First-principles data

Formula; Space group; System; Theory; Remark; Result
(100) Ca1 Sc1 Se2 surface; P4/nmm, tetragonal; 4.0 Å film; HSE06; -; N(E) within ~0.2 eV of E_F 0.324 states/eV per atom
(100) As1 O1 Y1 surface; Imm2, orthorhombic; 7.8 Å film; LDA; -; N(E) within ~0.2 eV of E_F 0.129 states/eV per atom
(100) Au1 Cu2 In4 surface; C2/m, monoclinic; 7.1 Å film; HISS; -; N(E) within ~0.2 eV of E_F 0.270 states/eV per atom
Zr3ZnN; Cmcm; -; HSEsol; -; N(E) within ~0.2 eV of E_F 0.526 states/eV per atom
Cd1 Sb2; P-3m1, trigonal; -; LDA; -; N(E) within ~0.2 eV of E_F 0.427 states/eV per atom
In3 Mg1 Sn2; -; thin film exposing the (010) face, about 14 Å thick (on the ordered crystal's own axes), with Ge for the outermost Sn; r2SCAN; doubtful; N(E) within ~0.2 eV of E_F 0.425 states/eV per atom
(001) As1 Sc4 Se4 surface; I4/m, tetragonal; 5.4 Å film; PBEsol; -; N(E) within ~0.2 eV of E_F 0.535 states/eV per atom
Nb2WCrC2; P4mm; (110) surface, 4.4 Å film; HISS; doubtful; N(E) within ~0.2 eV of E_F 0.375 states/eV per atom
VMo; -; (001) film, about 12 Å thick ({100} on the underlying cubic axes), with W for the outermost Mo; LDA; -; N(E) within ~0.2 eV of E_F 1.281 states/eV per atom
Ba3 Cu2 O5; Immm, orthorhombic; -; PBEsol; -; "N(E) within ~0.2 eV of E_F 0.212 states/eV per atom; Hill-averaged shear modulus G_H 46.76 GPa; VRH Young's modulus 121.3 GPa; Poisson's ratio (Hill) 0.297; aggregate compressional wave velocity V_P 4.989 km/s; transverse elastic wave velocity in the polycrystal 2.681 km/s"
(100) Al4 Ge2 La2 Rh1 surface; I4/mmm, tetragonal; 4.3 Å film; HSE06; -; N(E) within ~0.2 eV of E_F 0.306 states/eV per atom
Mg2Au4CuSn; R-3m; -; r2SCAN+SOC; -; N(E) within ~0.2 eV of E_F 0.279 states/eV per atom
CoPt; -; (10-10) film, about 9 Å thick, with Al for the outermost Pt; PBEsol; -; "N(E) within ~0.2 eV of E_F 0.966 states/eV per atom; degree of spin polarisation around E_F -48.85 %; largest atomic spin magnetic moment 1.868 μB"
Ag1 Ge2 Ir1; Pmn2_1, orthorhombic; -; PBEsol; -; N(E) within ~0.2 eV of E_F 0.334 states/eV per atom
(010) Hf2 N1 surface; Pnnm, orthorhombic; 10.9 Å film; r2SCAN+D3(BJ)+SOC; -; N(E) within ~0.2 eV of E_F 0.619 states/eV per atom
Ti3MoIr2; Cmmm; (010) surface, 13.1 Å film; PBEsol; -; N(E) within ~0.2 eV of E_F 0.789 states/eV per atom
(111) Ga1 Rh3 surface; Pm-3m, cubic; 6.6 Å film; r2SCAN; -; N(E) within ~0.2 eV of E_F 1.102 states/eV per atom
TaCrGaC; P-3m1; -; HSE06; -; N(E) within ~0.2 eV of E_F 0.293 states/eV per atom
(100) Mn2 Zn5 surface; C2/c, monoclinic; 11.7 Å film; PBEsol; not the ground state; "N(E) within ~0.2 eV of E_F 0.666 states/eV per atom; degree of spin polarisation around E_F -49.06 %; largest atomic spin magnetic moment 2.921 μB"
PtCu2; I41/amd; (001) surface, 5.6 Å film; PBEsol; -; N(E) within ~0.2 eV of E_F 0.806 states/eV per atom
(100) La1 N1 P1 Rh1 surface; P4/nmm, tetragonal; 7.8 Å film; PBEsol; -; N(E) within ~0.2 eV of E_F 0.573 states/eV per atom
Ba1 Fe1 P2 W1; I-4m2, tetragonal; -; PBEsol; -; "N(E) within ~0.2 eV of E_F 0.644 states/eV per atom; degree of spin polarisation around E_F -10.51 %; largest atomic spin magnetic moment 1.854 μB"
(001) C5 Ta3 Zr2 surface; I4/mmm, tetragonal; 11.3 Å film; optB86b-vdW; -; N(E) within ~0.2 eV of E_F 0.319 states/eV per atom
(11-20) Ag5 Pd1 Sn2 surface; P3m1, trigonal; 6.1 Å film; HSE06; -; N(E) within ~0.2 eV of E_F 0.242 states/eV per atom
As1 C1 Zr3; Cmcm, orthorhombic; -; r2SCAN+rVV10; -; N(E) within ~0.2 eV of E_F 0.384 states/eV per atom
Ir1 La2; P-3m1, trigonal; -; HSE06; -; "N(E) within ~0.2 eV of E_F 0.623 states/eV per atom; average electron speed at the Fermi level 4.814 10⁵ m/s"
(001) Ag1 Pd4 surface; Immm, orthorhombic; 13.8 Å film; r2SCAN; -; N(E) within ~0.2 eV of E_F 1.661 states/eV per atom
(100) Al1 Pd2 Sr2 surface; Fdd2, orthorhombic; 10.2 Å film; PBEsol; -; N(E) within ~0.2 eV of E_F 0.700 states/eV per atom
Pt1 Ta2; I4/mmm, tetragonal; -; WC; -; "N(E) within ~0.2 eV of E_F 0.971 states/eV per atom; average electron speed at the Fermi level 3.893 10⁵ m/s"
Ru4RhAl5; -; (110) film, about 9 Å thick ({310} on the underlying cubic axes), with Ga for the outermost Al; rev-vdW-DF2; -; N(E) within ~0.2 eV of E_F 0.867 states/eV per atom
(11-20) Au2 Ca1 Sr1 Zn2 surface; P-3m1, trigonal; 6.8 Å film; HSE12s; doubtful; N(E) within ~0.2 eV of E_F 0.543 states/eV per atom
Hf1 Te1; P4/nmm, tetragonal; 2D form, 1 layer; HSE06+D3(BJ); -; N(E) within ~0.2 eV of E_F 0.672 states/eV per atom